First-principles data

trigonal Sn<sub>2</sub>TeS<sub>6</sub> [P-31m, #162]
functional: HSE06 with spin–orbit coupling
undoped Seebeck coefficient (a, 900 K): -362 μV/K
undoped Seebeck coefficient (c, 900 K): 319 μV/K

hexagonal SrAu<sub>5</sub> intermetallic [P6/mmm, #191]
functional: DFT (r2SCAN)
percent change of axes for 1 percent of volume (a): 0.43
percent change of axes for 1 percent of volume (c): 0.14

triclinic rubidium sesquioxide [P1, #1]
functional: DFT (r2SCAN)
mean phonon frequency (Rb): 76 cm-1
mean phonon frequency (O): 273 cm-1

cubic caesium dodecaborate [Fm-3, #202], at 300 K
functional: DFT (r2SCAN)
frequency below which heat is carried in 100 nm grains (50%): 27 cm-1
frequency below which heat is carried in 100 nm grains (90%): 52 cm-1